DFT results

| Formula | Space group | System | Method | Remark | Result |
|---|---|---|---|---|---|
| dissociation of ScOCl into ScO and Cl in the gas phase | - | - | B2GP-PLYP-D3(BJ)//ωB97X-D3(BJ) | not checked against measurements | bond dissociation energy D_0 4.71 eV |
| InGaZnO4 (amorphous, low density, 5.24 g/cm³) | - | Zn atom (bonded to 4 O; 3.49 Å from the defect) at an O vacancy holding one H (charge -1; as H on metal; the missing O was bonded to 1 Ga and 2 Zn; nearest metals Zn at 1.3 Å, Zn at 1.6 Å, Ga at 1.7 Å, In at 3.1 Å and Zn at 3.5 Å) | DFT (r2SCAN) | such values missed their lab check; a learned potential made the glass; metals trap two of the electrons, and in HSE06 such forms are almost never as stable as charge +1 | nuclear quadrupole coupling constant C_Q of ⁶⁷Zn -16.7 MHz; EFG tensor asymmetry 0.50 |
| unsupported 8-cation-layer ZrO2 (110) slab cleaved from the monoclinic P21/c phase | - | with 3 H2O taken up on each face per 39 Å² cell | r2SCAN+rVV10 | not checked against measurements | average bond length d_avg between surface OH and its 3 coordinating cations 2.29 Å; mean QTAIM charge of surface OH with 3 nearest-neighbour cations -0.70 e; mean H2O–cation bond distance for surface H2O with 1 cation neighbour 2.22 Å; average Bader charge of surface H2O bonded to 1 cation -0.02 e |
| loss of one CH3CH(CH2)CH3 ligand from Al(CH3CH(CH2)CH3)2(Cp)* to give Al(CH3CH(CH2)CH3)(Cp)* and CH3CH(CH2)CH3* on the Al/Co termination of CoAl(110) | - | - | harmonic transition-state theory on RPBE//rev-vdW-DF2 | - | log₁₀ of the forward rate constant kf (s⁻¹) at 200 °C 8.3; log₁₀ of the forward rate constant kf (s⁻¹) at 300 °C 9.0; log₁₀ of the forward rate constant kf (s⁻¹) at 400 °C 9.6; log₁₀ of the surface reaction probability per collision from the gas phase at 300 °C -8.1 |
| gas-phase dissociation SnMe2F⁻ → SnMeF + CH3⁻ | - | - | ωB97M-V//ωB97X-D3(BJ) | not checked against measurements | fragmentation energy at 0 K 3.38 eV |
| Mo(PF3)4 adsorbed on the Si-terminated Mo3Si(110) surface | - | - | r2SCAN+rVV10//rev-vdW-DF2 | the same calculation in rev-vdW-DF2 missed its lab check | energy of formation from Mo(s), HF(g), PH3(g) and H2(g) -10.17 eV |
| RhH(PF3)4(ads) → RhH(PF3)3(ads) + PF3(ads) on P-covered Rh(111), initial P coverage 5.1 atoms nm⁻² | - | 1.57 nm² cell | harmonic transition-state theory on RPBE//rev-vdW-DF2 | the surface itself rearranges | base-10 logarithm of the per-site reverse rate constant in s⁻¹ at 300 °C and unit coverages 1.5 |
| α-aluminum(III) oxide | R-3c, rhombohedral | interstitial Cu (Cu_i), charge 0, spin 1/2, about C1 symmetry, nucleus: O with 4 Al at 1.84 to 2.10 Å and 1 Cu at 2.35 Å, 2.1 Å from the atom with the most spin | DD-PBE0 on HSE06 geometries | this charge is never the stable one; the sign means little, as η is near 1 | ¹⁷O CQ 2.63 MHz |
| gaseous Mo(NMe2)3 | - | name: tris(dimethylamido)molybdenum | ωB97M-V without VV10//ωB97X-D3(BJ) | not checked against measurements | mean static electronic polarisability 23.4 Å³ |
| electron-induced dipolar dissociation (DD) of an isolated CaBr molecule into Ca⁺ and Br⁻ | - | - | r2SCAN-D4//ωB97X-D3(BJ) | not checked against measurements | 0 K thermochemical limit for the reaction 6.48 eV |
| vacant O site near the boundary between non-crystalline SiO2 and non-crystalline InGaZnO4 (model 2) | - | 5.7 Å into the amorphous SiO2 from interface 1, at a site bonded to 2 Si | HISS | one site in one model; the same calculation in HSE06 missed its lab check | Hubbard U of the defect level, U_eff, with q = +1 as the middle charge state -2.51 eV |
| Al(C2H3O3)(H2O)4²⁺ (aq) | - | octahedral, singlet, ligand bound by 1 alcohol OH and 1 carboxyl O, protonated at coordinated alcohol O; ligand, in any protonation state: glycolate | ωB97M-V/SMD//B3LYP-D4 with no outer waters | - | WBI(Al–O_carboxyl) 0.44; Wiberg bond order from Al to the ligand's alcohol OH 0.36; lowest Al–OH2 Wiberg bond index 0.36; highest WBI among the Al–H2O bonds 0.38 |
| pair of neutral Mn and As atoms in vacuum | - | lowest electronic state found, relative to the separate atoms | scalar-relativistic PBE0 | not checked against measurements | pair potential V(r) at r = 0.25 Å 8697.3 eV; pair potential V(r) at r = 0.3 Å 5666.2 eV; pair potential V(r) at r = 0.35 Å 3907.8 eV; pair potential V(r) at r = 0.4 Å 2652.4 eV; pair potential V(r) at r = 0.45 Å 1837.0 eV; pair potential V(r) at r = 0.5 Å 1311.9 eV |
| bare Ru(0001) | - | N atom (bonded to H and 2 C, and to Ru of the surface) of intact adsorbed imidazole, coverage 0.99 per nm² | r2SCAN on r2SCAN+rVV10 geometries | - | N Bader charge (ground state) -1.19 e; final-state partial charge on N from Bader analysis, including the charge of the core hole -1.19 e; adsorbate's uptake of Bader electrons in response to core ionisation (overstates the charge transfer) 0.76 |
| free-standing HfO2 slab (parent phase: tetragonal P42/nmc, orientation: (100), cation layers: 8) | - | indexed on a 3.6 × 3.6 × 5.2 Å cell, 2×1 cell, bare | one-shot HSE06 on r2SCAN+rVV10 orbitals and geometries | not checked against measurements; the film left that phase as it relaxed, and what it became depends on the search; the k-mesh can miss a band edge | average ionization potential of the two surfaces 6.71 eV; electron affinity E_vac − EC (avg. of both sides) 1.26 eV; calculated band gap (counting any surface states) 5.45 eV |
| SnF4 surface with (001) orientation | - | reaction Sn(py)* + pyridine(g) → Sn(py)2* (py = pyridine) at a top Sn atom (originally bonded to 6 F), 1.65 nm² cell | rev-vdW-DF2//r2SCAN+rVV10 | not checked against measurements; a state may be metastable | ΔE of ligand uptake -0.68 eV |
| non-crystalline In–Ga–Zn oxide with [In]:[Ga]:[Zn] = 2:1:1 | - | Zn atom (bonded to 4 O; to 5 O without the defect; 2.11 Å from the defect) at an O vacancy (charge 0; the missing O was bonded to 3 In and 1 Zn; nearest metals In at 1.8 Å, In at 2.0 Å, Zn at 2.1 Å, In at 2.6 Å and Ga at 3.3 Å) | HSE06 on r2SCAN geometries | such values missed their lab check; a learned potential made the glass | nuclear quadrupole coupling constant C_Q of ⁶⁷Zn 15.3 MHz |
| single Hf atom on freestanding 1H-WS2 monolayer with two adjacent S vacancies in the top S layer | - | - | HSE06+rVV10 on r2SCAN+rVV10 geometries | not checked against measurements; from below, a trap on the path costs more to leave | through-sheet diffusion barrier from above, starting at the landing site 4.69 eV; bottom-to-top penetration barrier (Eb) from the as-landed adsorbed state 0.81 eV |
| HfO2 in the monoclinic P21/c phase with cation-site fractions of 6.25% Y and 6.25% Sc and a compensating O-site vacancy fraction of 3.12% | - | stress-free, one quasi-random Hf28Y2Sc2O62 cell | DFT (r2SCAN) | not checked against measurements | calculated band gap (counting any defect levels) 4.32 eV |
| Ga(iPr)3 adsorbed on bare Cu(111) | - | coverage 0.67 per nm², intact | r2SCAN+rVV10 | at best metastable, as a reacted form is lower in r2SCAN+rVV10 | substrate deformation energy E_def,sub 0.04 eV; adsorbate distortion energy 0.79 eV; interaction energy (E_int) of the distorted fragments, adsorbate and surface -2.17 eV; dispersion component of the adsorption energy from the nonlocal correlation functional -0.91 eV |
| Au3SrGe | P4/nmm, tetragonal | r2SCAN structure | LAK + Boltzmann transport with a constant mean free path | the same calculation in r2SCAN missed its lab check | ordinary Hall effect (OHE) coefficient in a weak a-axis magnetic field at 295 K (negative for electrons) -3.97 ×10⁻¹⁰ m³/C; weak-field ordinary Hall constant at 295 K for a c-axis field (positive if hole-like) -1.29 ×10⁻¹⁰ m³/C; orientation-averaged normal Hall coefficient at 295 K (low field, negative for n-type conduction) -3.08 ×10⁻¹⁰ m³/C |
| Co(0001): H2* → 2 H* | - | - | rev-vdW-DF2 | not checked against measurements | ΔE_rxn (species adsorbed separately) -0.81 eV |
| gas-phase DI channel e⁻ + TaClBr4 → 2e⁻ + TaBr4⁺ + Cl | - | - | ωB97M-V//ωB97X-D3(BJ) | not checked against measurements | 0 K thermochemical limit for the reaction 10.46 eV |
| body-centred cubic W(110) / Si / body-centred cubic W(110) stack with Si at 7 × 10¹⁴ cm⁻² | - | listed from the bottom up, close-packed rows parallel | LAK + Landauer transport | the same calculation in r2SCAN missed its lab check on sharp joins of pure metals; an idealized interface; a lower structure may exist | area-specific resistance 1.61 fΩ m²; R̄ 52.9 %; area-normalized Landauer conductance 0.3284 ×10¹⁵ S/m² |